Calculated properties

Crystal & Space group & Case & Theory & Calculated band gap [eV] & observed \\
\hline
zinc blende MgSe & - & (001)-plane biaxial strain: +3% & DFT-HSE06 & 3.41 & unstrained MgSe (zinc blende, F-43m): band gap 4.05 eV (300 K) \\
strontium bismuth zirconium oxide SrBi$_{2}$ZrO$_{6}$ & #148 & using the CaBi$_{2}$ZrO$_{6}$ cell parameters & DFT-HSE06 & 3.49 & - \\